{"compound": "amorphous Al2O3 film surface with an areal OH density of 7.2/nm²", "system": "reaction OH* + benzotriazole → C6H4N3* + H2O, 1.11 nm² surface unit cell", "method": "ωB97M-V//r2SCAN+rVV10", "remark": "r2SCAN+rVV10 missed its lab check on barriers; a higher saddle may lie on the way; one patch of a glass that a learned potential made; other bonds change too; the slab has a lower form", "apparent barrier (transition state vs. separated reactants) [eV]": -0.95}
{"compound": "amorphous SiO2 film surface with an areal OH density of 4.1/nm²", "system": "reaction O-H* + MoCl5 → O-MoCl4* + HCl at a full inhibitor layer of trimethoxy(propyl)silane (bound by Si(nPr)(OMe)3 + H* → SiC5H13O2* + CH4O; 2.8 per nm²), 1.45 nm² surface unit cell", "method": "optB88-vdW//r2SCAN+rVV10", "remark": "not checked against measurements; a higher saddle may lie on the way; one patch of a glass that a learned potential made; the slab has a lower form", "apparent barrier (transition state vs. separated reactants) [eV]": 2.37, "E_TS − E_IS, with the adsorbed state as initial state (IS) [eV]": 3.05, "increase in TS energy caused by the inhibitor, relative to the uninhibited surface, each at its best site [eV]": 2.99}
{"compound": "bare TiN(100)", "system": "reaction Ru(tmm)(CO)3 → Ru(tmm)(CO)2* + CO* (Ru(tmm)(CO)3 = tricarbonyl(trimethylenemethane)ruthenium) at a full inhibitor layer of pyridine (bound by pyridine → C5H4N* + ½ H2; 4.5 per nm²), 1.78 nm² cell", "method": "optB88-vdW//r2SCAN+rVV10", "remark": "not checked against measurements; an unconfirmed saddle; its electronic state is in doubt; the top may be a constrained point on the way into the layer", "apparent barrier (transition state vs. separated reactants) [eV]": 1.18, "E_TS − E_IS, with the adsorbed state as initial state (IS) [eV]": 1.72, "increase in TS energy caused by the inhibitor, relative to the uninhibited surface, each at its best site [eV]": 1.75}
{"compound": "amorphous Si3N4 with 4.3 NH2 and 4.3 NH per nm²", "system": "reaction N-H* + HfCl4 → N-HfCl3* + HCl at a full inhibitor layer of 1,2,4-triazole (bound by triazole + NH2* → C2H2N3* + NH3; 3.4 per nm²), less one molecule per cell,, 1.16 nm² cell", "method": "r2SCAN+rVV10", "remark": "not checked against measurements; an unconfirmed saddle; its edge-sharing tetrahedra may be unusually reactive; one patch of a glass that a learned potential made; the slab has a lower form", "apparent barrier (transition state vs. separated reactants) [eV]": 0.33, "E_TS − E_IS, with the adsorbed state as initial state (IS) [eV]": 2.40, "increase in TS energy caused by the inhibitor, relative to the uninhibited surface, each at its best site [eV]": 1.62}
{"compound": "clean Cu(111)", "system": "reaction [C5H4N]* + MoO2Cl2 → Cl* + [C5H4N]MoO2Cl* at a full inhibitor layer of pyridine (bound by pyridine → C5H4N* + ½ H2; 4.7 per nm²), 1.48 nm² surface unit cell", "method": "optB88-vdW//r2SCAN+rVV10", "remark": "not checked against measurements; from a constrained structure, not a true saddle", "apparent barrier (transition state vs. separated reactants) [eV]": 0.58}
{"compound": "clean Ru(0001)", "system": "reaction [C6H17NSi2]H* + Ru(EtCp)2 → [C6H17NSi2]Ru(EtCp)* + EtCpH (Ru(EtCp)2 = bis(ethylcyclopentadienyl)ruthenium) at a full inhibitor layer of hexamethyldisilazane (bound by SiMe3(NHSiMe3) → Si2C6H18N* + ½ H2; 1.9 per nm²), less one molecule per cell,, 1.57 nm² surface unit cell", "method": "optB88-vdW//r2SCAN+rVV10", "remark": "not checked against measurements; other bonds change too", "apparent barrier (transition state vs. separated reactants) [eV]": 1.41, "ΔE_rxn (separated reactants → adsorbed products) [eV]": 0.88, "ΔE_rxn (separated reactants → separated products) [eV]": 2.08}
{"compound": "amorphous HfO2 with 6.7 OH per nm²", "system": "reaction [C2H5S]* + HfCp(NMe2)3 → NMe2* + [C2H5S]Hf(C5H5)(NMe2)2 (HfCp(NMe2)3 = (cyclopentadienyl)tris(dimethylamido)hafnium) at a full inhibitor layer of ethanethiol (bound by EtSH + OH* → C2H5S* + H2O; 3.3 per nm²), less one molecule per cell,, 1.19 nm² cell", "method": "ωB97M-V//r2SCAN+rVV10", "remark": "not checked against measurements; a lower path may exist; from a constrained structure, not a true saddle; one patch of a glass that a learned potential made; the products lie above the transition state", "apparent barrier (transition state vs. separated reactants) [eV]": -0.40}
{"compound": "clean W(110)", "system": "reaction [C5H4N]* + Mo(CO)6 → [C5H4N]Mo(CO)5* + CO at a full inhibitor layer of pyridine (bound by pyridine → C5H4N* + ½ H2; 4.7 per nm²), less one molecule per cell,, 1.48 nm² surface unit cell", "method": "r2SCAN+rVV10", "remark": "not checked against measurements; from a constrained structure, not a true saddle; other bonds change too; the top may be a constrained point on the way into the layer", "apparent barrier (transition state vs. separated reactants) [eV]": 0.50}